First-principles data

Compound	Space group	Case	Theory	Result
TiHf7Th14O44	P1, no. 1	element: O	r2SCAN, initial state alone	average O 1s binding energy in the initial-state approximation 526.21 eV; maximum O 1s BE difference between sites (initial-state estimate) 0.52 eV
GeSe2	Pmc2_1, no. 26	-	r2SCAN+rVV10	atomic volume 26.5 A^3/atom
NaK6CsGe4Si4	Pbca, no. 61	-	HSE06	calculated energy gap 2.24 eV
AlCo5	P-62m, no. 189	-	r²SCAN	formation energy -0.07 eV per atom
ilmenite AgSbO3	R-3	-	r2SCAN+rVV10	theoretical density 6.78 g/cc; crystal binding energy relative to isolated atoms 4.08 eV per atom
CoMn3Th2	P6_3/mmc, no. 194	-	r²SCAN	bulk modulus B0 77 GPa
LiLu2TaO6	Pmn21	-	an optimally tuned hybrid (PBE-based)	optimally tuned short-range exact-exchange fraction 28.0 %; spatial spread of the Wannier orbital on which the hybrid functional is tuned 1.08 Å²
InCuBi2O6	P1, no. 1	-	r2SCAN+rVV10	largest site-resolved magnetic moment 0.63 μB; μ_0M_s 0.00 T
RuLu2O5	C2/m, no. 12	-	HSE06	largest site-resolved magnetic moment 0.86 μB; μ_0M_s 0.00 T
FeZrO4	P2/c	-	r2SCAN+U	theoretical density 5.57 g/cc; energy above the lowest-energy combination of other phases 116 meV/atom
Pd6Ni2Te	I4/mmm, no. 139	-	r²SCAN	atomic volume 15.2 A^3/atom
Cu3Ru2	P-3m1, no. 164	-	r²SCAN	net magnetic moment μ 0.00 μ_B/atom
Be4BC2	R-3m, no. 166	-	r²SCAN	elastic shear modulus 166 GPa; Young's modulus 394 GPa
V6Mo13N20	P-3	-	r²SCAN	theoretical density 8.11 g/cc; energy above the lowest-energy combination of other phases 14 meV/atom; crystal binding energy relative to isolated atoms 5.85 eV per atom; density of states at the Fermi energy 0.25 per eV per atom
Zr2PON	P4/nmm	-	r2SCAN+rVV10	formation energy -2.04 eV per atom
AgPSe(010) slab	Pnma, no. 62	-	r2SCAN+rVV10	E_vac − EF 5.21 eV